Calculated properties

Task: estimate the PBEsol result for Sn6SiGeO16 in Immm.
Answer: computed band gap Eg 1.1 eV

Q: What does PBE0 give for the neutral titanium vacancy in tetragonal BaSrTi2O6 in I4mm (cell size N_atoms = 30) (remark: doubtful)?
A: The cell spin magnetic moment is 0.250 μB and the highest spin moment of any atom is 0.213 μB.

Q: What does PBE give for an arsenic substitutional on silicon (next to 3 Co and 6 Ti) in trigonal TiCoSi in P31m (1 out of 9)?
A: The substitution energy is 0.0 eV.

Q: What does PBEsol give for a neutral N vacancy (site 2 of 4) in In3GaN4 in P3m1 (32-atom cell, from the pure elements) (remark: doubtful: it includes the strain energy of another functional's geometry)?
A: The energy of formation is 1.5 eV.

Task: estimate the PBE result for the (001) surface of rutile VO2 in P42/mnm (5.7 Å film).
Answer: mean NN distance 1.783 Å, geometric slab thickness excluding atomic radii 4.491 Å and minimum nearest-neighbour distance 1.749 Å

Q: What does B3LYP give for a neutral N vacancy in layered hexagonal AlN in P63/mmc (32-atom cell) (remark: doubtful)?
A: The cell spin magnetic moment is 0.500 μB and the highest spin moment of any atom is 0.036 μB.

Q: What does optB88-vdW give for a (010)-cut slab of Cu2Al3 (approximately 9 Å thick, {331} in cubic notation, with indium replacing the outermost aluminum)?
A: The E_vac − EF is 4.0 eV.

Task: estimate the PBE result for a tellurium substitutional on selenium in a sheet of ordered InSe0.5S0.5 (1 out of 9) (remark: doubtful).
Answer: electron affinity χ 4.4 eV

Task: estimate the PBEsol result for a (10-10) film of TiReSi (about 8 Å thick (on the ordered crystal's own axes), with W for the outermost Re).
Answer: mean NN distance 2.487 Å, thickness d from the bottommost to the topmost atom 6.214 Å and minimum distance d_min from a substitution site to any atom in the rest of the slab 2.457 Å

Q: What does PBE give for the neutral silicon vacancy (next to 2 Ge, 7 Si, 2 Ta and 3 Ti) in monoclinic TiTa2Ge2Si4 in C2 (27-atom cell, μi = μi(pure element))?
A: The energy of formation is 2.3 eV.

Q: What does PBE+D3(BJ) give for a two-dimensional structure of monoclinic W2Mo2STe7 in Pm (2 layers thick)?
A: The mean NN distance is 2.655 Å, the thickness d from the bottommost to the topmost atom is 23.89 Å and the average layer-to-layer distance is 13.28 Å.

Task: estimate the r2SCAN result for a two-dimensional structure of Ti2N2ClBr (remark: doubtful).
Answer: electron affinity χ 5.6 eV

Task: estimate the PET-MAD-S 1.6+D3(BJ) (machine-learned potential) result for the (11-20) surface plane of anti-CdCl2-type Cs2O (6.2-Å-thick slab).
Answer: surface energy γ 0.4 J/m2

Task: estimate the PBEsol result for a boron substitutional on zinc (site 3 of 3) in monoclinic CoZn3O4 in Pm (1 out of 12).
Answer: cell spin magnetic moment 0.000 μB and highest spin moment of any atom 2.141 μB

Q: What does LDA give for monoclinic AgAl3 in P2/c?
A: The computed band gap Eg is 0.0 eV.

Task: estimate the LDA result for the (11-20) surface plane of rhombohedral BAlAsBi in R3m (5.9-Å-thick slab).
Answer: electron affinity χ 4.6 eV

Task: estimate the AM05 result for the (001) surface plane of monoclinic ordered CoGe0.5Si0.5 in P21 (9.0-Å-thick slab) (remark: doubtful: it includes the strain energy of another functional's geometry).
Answer: surface energy γ 2.4 J/m2

Q: What does LDA give for the (110) surface plane of cubic Co in Fm-3m (3.7-Å-thick slab)?
A: The density of states within about 0.2 eV of the Fermi energy is 1.466 states/eV per atom, the spin polarization near EF is -80.28 % and the highest spin moment of any atom is 1.924 μB.

Q: What does r2SCAN+D3(BJ) give for orthorhombic ordered WS0.5Se1.5 in Pmn21?
A: The cell volume per atom is 20 Å3/atom.

Task: estimate the PBEsol+D3(BJ) result for the (11-20) surface plane of hexagonal MgBC in P-6m2 (10.0-Å-thick slab).
Answer: density of states within about 0.2 eV of the Fermi energy 0.200 states/eV per atom

Q: What does PBEsol give for Fe4Ni in Fmmm?
A: The cell volume per atom is 11 Å3/atom.

Q: What does LDA give for the (101) surface plane of tetragonal Zr2Ir in I4/mcm (6.4-Å-thick slab)?
A: The density of states within about 0.2 eV of the Fermi energy is 1.218 states/eV per atom.

Task: estimate the PBE result for cubic SrZrO3 in Pm-3m.
Answer: cell parameter a 4.172 Å, mass density 5.187 g/cc, mean NN distance 2.259 Å and average distance from Sr to its 12 nearest neighbors 2.950 Å
In experiments on it, a = 4.154 Å (cubic perovskite, high-temperature phase, stable above 1360 K) and the density is 5.48 g/cm³ (cubic, theoretical density).

Q: What does r2SCAN+rVV10 give for CrMoO6 in P21/m (remark: doubtful: it includes the strain energy of another functional's geometry)?
A: The heat of formation is -1.8 eV atom⁻¹.